Simulation summary

polar orthorhombic (Pca21) Hf0.5Zr0.5O2 with Sr on 6.25% of the cation sites and Ta on 12.5% of the cation sites, unstressed, one Hf13Zr13Ta4Sr2O64 SQS, uniform polarization inversion, polar → tetragonal → reversed polar
functional: r2SCAN+rVV10
remark: not checked against measurements
polarization switching barrier: 47.5 meV per formula unit
energy offset of the reversed-polarization state from the starting state, without dopant migration: -16.9 meV per formula unit
spontaneous polarization Ps (half the switched charge along c): 50.4 μC/cm²

AlN (P63mc), recoiling Al atom, wurtzite structure, bonded to 4 N, 192-atom cell at 0 K, kicked along [-0.73 1 -0.27 -0.28], 43° from pointing at a bonded neighbour, on a line that passes 1.0 Å from the N atom 3.5 Å ahead, one trajectory after a recoil of 88.7 eV
functional: PBEsol on r2SCAN geometries
remark: not checked against measurements
max. PE over trajectory frames (perfect lattice taken as zero): 60.22 eV

InAs (F-43m), in shear on (110) along [001], other stresses relaxed
functional: r2SCAN
ΔV/V0 at shear strain γ = 21%: -0.1 %
ΔV/V0 at shear strain γ = 24.5%: -0.3 %
ΔV/V0 at shear strain γ = 26.2%: -0.5 %
ΔV/V0 at shear strain γ = 27.1%: -0.7 %
ΔV/V0 at shear strain γ = 28%: -1.4 %

Au (Fm-3m), N interstitial at the (111) CTB, vs. its ground-state site in the bulk crystal
functional: RPBE on rescaled r2SCAN geometries (VASP)
remark: not checked against measurements
site energy at 1.8 Å from the fault center with 4 Au neighbors: -0.059 eV

amorphous In-Ga oxide (In:Ga = 2:1), O atom (bonded to 3 In and 1 Ga; 3.31 Å from the defect) at interstitial H (charge +1; as a hydroxyl; nearest metals Ga at 2.4 Å, In at 2.6 Å, Ga at 2.9 Å, In at 2.9 Å and In at 3.1 Å)
functional: HSE06 on r2SCAN geometries
remark: such values missed their lab check; a learned potential made the glass; the sign means little, as η is near 1
nuclear quadrupole coupling constant C_Q of ¹⁷O: -2.31 MHz

2H-MoSe2 (P63/mmc) with F on 6.25% of the Se sites (2.0×10²¹ cm⁻³), bulk layered crystal, periodic array of neutral dopants, at the undoped r2SCAN+rVV10 lattice, site symmetry m, no spin-orbit coupling
functional: TASK on r2SCAN+rVV10 geometries
remark: not checked against measurements; another form is close in energy, and other methods may prefer it
F contribution to the conduction band minimum: 1.7 %
exchange splitting of the conduction band minimum (minority minus majority spin): -0.036 eV

atomic Si adlayer on Rh(100), cell cross-section 1.16 nm^2
functional: r2SCAN+rVV10//rev-vdW-DF2
remark: at best metastable in rev-vdW-DF2
mean energy of formation per adsorbate from SiH4(g) and H2(g) at 16.3 per nm²: -1.24 eV

Mg 3-mer on Si(111) with a complete CH3 termination of one CH3 on every top Si atom, energetically preferred 3D or upright adsorption geometry
functional: r2SCAN+rVV10
shortest Mg-Mg distance in the cluster: 3.25 Å
shortest distance to a surface H atom: 3.39 Å
total Bader charge of the cluster: 0.08 e
total Hirshfeld spin moment of the cluster: 0.0 Bohr magnetons
adhesion energy relative to the free cluster frozen in its supported geometry (positive = bound): 0.23 eV

(10-10)-oriented β-phase Si3N4 with 3 Br in place of each of 2.3 N atoms per nm² of its originally bare surface, 1.32 nm^2 surface supercell
functional: r2SCAN+rVV10
remark: a rebuilt layer, which a real surface needn't reach
ΔE_vac vs. the unmodified surface (referenced to the potential deep in the slab): -0.02 eV

hydroxylated anatase TiO2(001), with 4.7 terminal OH per nm², surface Ti atom (bonded to 5 O, and to F of the adsorbate; 1.6 Å below the adsorbate-free surface's top heavy atom; one of 3 alike) beside intact adsorbed HfF4, coverage 0.78 per nm²
functional: r2SCAN ΔSCF on r2SCAN+rVV10 geometries
remark: its lab check passed, but had no case like this; the real surface's full reconstruction is left out; less sure for a transition metal in a compound
ΔEB(Ti 2p3/2) relative to the substrate line: 0.04 eV
Ti 2p3/2 initial-state shift vs. the substrate line: -0.15 eV
final-state term of ΔEB(Ti 2p3/2) relative to the substrate peak: 0.19 eV

α-AlF3(01-12) with one added AlF3 unit, ligand transfer F* + CCl4 → Cl* + CFCl3, which hands Cl to the added Al atom (originally bonded to 5 F), 1.92 nm² cell
functional: ωB97M-V//r2SCAN+rVV10
remark: not checked against measurements
adsorption energy of the reactant in the initial state, negative when bound: -0.68 eV
overall reaction energy, separated reactants to separated products: 0.07 eV
reaction energy from the separated reactants to the adsorbed products, before desorption: 0.65 eV

adsorbed Co3 cluster on otherwise adsorbate-free wurtzite ZnO(10-10), energetically preferred 3D or upright adsorption geometry
functional: r2SCAN+rVV10
shortest Co-Co distance in the cluster: 2.16 Å
shortest distance to a surface O atom: 1.90 Å
total Bader charge of the cluster: 0.77 e
total Hirshfeld spin moment of the cluster: 6.1 Bohr magnetons
adhesion energy relative to the free cluster frozen in its supported geometry (positive = bound): 4.07 eV

α-cristobalite SiO2(101) surface with 4.9 single silanol groups per nm², V atom (in Cl3HOV; bonded to O and 3 Cl, and to O of the surface) of the adsorbed product of the step O-H* + VOCl3 → O-VCl3(OH)*, 0.61 nm⁻² coverage
functional: r2SCAN ΔSCF on r2SCAN+rVV10 geometries
remark: not checked against measurements; the product may have lower forms; less sure for a transition metal in a compound
initial-state contribution to the V 2p3/2 XPS shift relative to V bonded to O and 3 Cl in the isolated VOCl3 molecule: 0.86 eV

zircon-type HfSiO4, B(Si)-H(i), charge +1, spin 1/2, about C1 symmetry, nucleus: O with 1 B at 1.42 Å and 2 Hf at 2.15 to 2.22 Å, 2.49 Å from the atom with the most spin
functional: PBEsol on HSE06 geometries
¹⁷O hyperfine coupling (Axx + Ayy + Azz)/3: -4.17 MHz
¹⁷O anisotropic hfi parameter (A∥ − a)/2: -13.2 MHz
¹⁷O quadrupole coupling constant: -3.13 MHz
Voronoi spin population of the atom: 0.084 electrons

MoSi2 (I4/mmm), F(i) diffusion, at the top of the highest barrier on the 3D diffusion pathway, 2 Si and 2 Mo neighboring F
functional: r2SCAN
minimum F-Si distance: 1.92 Å
minimum F-Mo distance: 2.07 Å
distance between the F atom and the closest Si site of the perfect lattice: 1.51 Å
F jump distance: 1.88 Å

Zn2SnO4 (P4122), As on O's site, on the 8d site with 3 Zn + 1 Sn neighbours at a mean 2.04 Å, with the pure elements as reservoirs
functional: HSE06
remark: a lower state may be missing; not checked against measurements
defect formation energy at mid-gap: 4.52 eV
defect charge state q (EF at midgap): 5 e
E_form at the VBM (q = +5): -3.76 eV
E_form at the VBM (q = +1): 3.76 eV
E_form at the VBM (q = 0): 6.08 eV
E_form at the VBM (q = -1): 8.99 eV

TiAl3 (I4/mmm), Cd on Al's site, the lowest of the inequivalent sites
functional: RPBE on r2SCAN geometries
remark: not checked against measurements
dissolution energy of Cd with elemental bulk Cd and Al as reference states: 1.16 eV

ZrHfO4 (Pc), Y(Hf)-V(O), polar orthorhombic phase, Hf and Zr in alternate (001) planes, charge 0, spin 1/2, on the O site with 2 Hf and 1 Zr at a mean 2.11 Å, about C1 symmetry, nucleus: O with 2 Hf at 2.08 to 2.34 Å and 2 Zr at 2.17 to 2.22 Å, 2.22 Å from the atom with the most spin
functional: DD-PBE0 on HSE06 geometries
remark: the sign means little, as η is near 1
¹⁷O quadrupole coupling constant: 0.95 MHz

transition state of the gas-phase ligand exchange Ru(CH2CHCH2)2(cod) + BH3 → RuH(CH2CHCH2)(cod) + BH2CH2CHCH2, singlet path, step 1 of 2; cod: 1,5-cyclooctadiene
functional: ωB97X-D3(BJ)
boron–carbon distance for the bond that the reaction forms: 1.89 Å
B-C MBO (bond formed on reaction): 0.60

α-Al2O3 (R-3c), C(O)-H(i), total magnetization (μB): 1 for q = 0, 0 for q = -1
functional: r2SCAN
remark: this method missed its lab check
(0/1-) charge transition level above the VBM: 2.94 eV
(0/1-) charge transition level below the CBM: 4.21 eV

BN, recoiling B atom, hexagonal BN structure, bonded to 3 N, 192-atom cell at 0 K, at r2SCAN+rVV10's lattice, kicked about 3° off [-1010], 3° from pointing at a bonded neighbour, on a line that passes 0.1 Å from the N atom 1.4 Å ahead, one trajectory after a recoil of 39.1 eV
functional: r2SCAN molecular dynamics
recoil atom displacement after 23.23 fs: 0.60 Å
recoil atom displacement after 35.59 fs: 0.69 Å
recoil atom displacement after 52.07 fs: 0.34 Å
recoil atom displacement after 76.81 fs: 0.55 Å
recoil atom displacement after 116.11 fs: 0.26 Å
recoil atom displacement after 171.15 fs: 0.43 Å

MgO, B(Mg)-F(O), -1 charge state, slightly distorted from Cs to C1 symmetry
functional: HSE06 at r2SCAN's lattice
length of the defect's B-O bond: 1.402 Å
mean F–Mg distance (defect F to 2 Mg neighbours): 1.906 Å

polar orthorhombic (Pca21) Hf0.5Zr0.5O2 with Sn on 6.25% of the cation sites, (001) film at +2% biaxial strain, one quasi-random Hf15Zr15Sn2O64 cell, uniform polarization reversal through the tetragonal structure
functional: HSE06 on r2SCAN+rVV10 geometries
remark: not checked against measurements; the path passes a structure below both polar states; the tetragonal structure is no minimum here, so the path may pass by others
polarization switching barrier: 51.8 meV per formula unit

bare m-HfO2(-111) surface, C atom (bonded to O and Co) of intact adsorbed CoCp(CO)2, 0.76 nm⁻² coverage
functional: r2SCAN on r2SCAN+rVV10 geometries
remark: less sure, as electrons probably drifted into a level that the hole pulls down
Bader charge on C in the core-hole state, including the charge of the hole: 0.19 e
adsorbate Bader electron gain in the core-hole state (overstates charge transfer): 0.23

amorphous Ga-Zn oxide (Ga:Zn = 1:2), Zn atom (bonded to 4 O at 1.90 to 2.08 Å), defect-free, quenched sample 3
functional: r2SCAN
remark: such values missed their lab check; a learned potential made the glass
C_Q(⁶⁷Zn): -21.9 MHz
electric field gradient asymmetry parameter: 0.37

a shorted capacitor of polar (Pca21) Hf0.5Zr0.5O2 (001) between Mo(110) electrodes, 8 cation planes thick, ordered alloy, bcc Mo strained to fit the film, single domain, polarization counted from cubic fluorite, with Ge in place of all the outermost cations at its top interface, at the bottom electrode
functional: r2SCAN+rVV10
remark: this method missed its lab check; an interface reacted; includes any change in the interface's bonding
change in electron Schottky barrier height on polarization reversal (P away from minus toward the electrode): 0.05 eV
effective screening length: 0.005 Å

near-interface P_Si in the Si4O5N2/Si(001) system, 1.6 Å deep in the a-Si4O5N2 layer measured from interface 2, bonded to 1 N and 3 O
functional: HSE06
remark: one site in one model; includes a wider rearrangement of the stack; this method missed its lab check
effective U for charge state 0: -0.10 eV

MoI4 adsorbed on the Si-terminated Mo3Si(110) surface pre-covered by 5.9 I nm⁻², cell cross-section 1.35 nm^2
functional: RPBE//rev-vdW-DF2
remark: the same calculation in rev-vdW-DF2 missed its lab check on clean surfaces; it may split as it lands; it binds differently on the clean surface
change in adsorption energy relative to the clean surface (positive = weaker binding): 2.31 eV

amorphous 1:1:4 indium-gallium-zinc oxide, Zn atom (bonded to 3 O and 1 H; to 4 O without the defect; 1.81 Å from the defect) (the higher in coupling of 2 such) at an O vacancy holding one H (charge +1; as H on metal; the missing O was bonded to 1 In and 3 Zn; nearest metals Zn at 1.8 Å, Zn at 1.8 Å, Zn at 2.0 Å, In at 2.4 Å and Ga at 3.6 Å)
functional: LAK on r2SCAN geometries
remark: such values missed their lab check; a learned potential made the glass
C_Q(⁶⁷Zn): -31.7 MHz

Pca2_1 Hf0.5Zr0.5O2 (001) slab in vacuum (6 cation layers), polar axis c, Hf and Zr in alternate planes, 1×2 cell, with 2 × (OH⁻ added on the positive face and H⁺ added on the negative face), doped with 1 Ta for Hf and 1 N for O per 53 Å² cell, dopants in the middle layers
functional: r2SCAN+rVV10
remark: not checked against measurements
Ta incorporation energy (source: monoclinic TaON, sink: monoclinic HfO2): 0.505 eV per Ta

amorphous indium zinc oxide with an atomic In:Zn ratio of 5:1, O atom (bonded to 1 In and 3 Zn; 3.13 Å from the defect) at an O vacancy holding two H (charge +2; as one H on metal and a hydroxyl; the missing O was bonded to 2 In and 1 Zn; nearest metals Zn at 1.9 Å, In at 2.3 Å, In at 2.5 Å, Zn at 2.7 Å and In at 3.4 Å)
functional: r2SCAN
remark: not checked against measurements; a learned potential made the glass; without the cell's charged background, about 0.2 eV higher per unit of positive charge; with the core hole its sign may differ
O 1s BE shift (initial state only) vs. mean O BE of the defect-free film: 0.33 eV
initial-state O 1s core-level binding energy shift relative to the same atom in the defect-free structure: 0.09 eV

SiH3–H bond-breaking step SiH4* → SiH3* + H* on Si-terminated CoSi2(111) with 6.3 CH2CHCH2 nm⁻² preadsorbed, cell cross-section 1.12 nm^2
functional: harmonic transition-state theory on optB88-vdW//rev-vdW-DF2
remark: the same calculation in rev-vdW-DF2 missed its lab check on clean surfaces' barriers; the surface itself rearranges; the layer rearranges into a higher form than its reference, and a lower one may exist; the barrier may be too high, as the path starts above the reactants' lowest state; the search may have missed a lower arrangement of the layer; the barrier may be too low, as DFT didn't follow the whole path
log10 of the reverse rate coefficient in s⁻¹ per surface site at 300 °C, for unit coverages of the reacting species: -2.1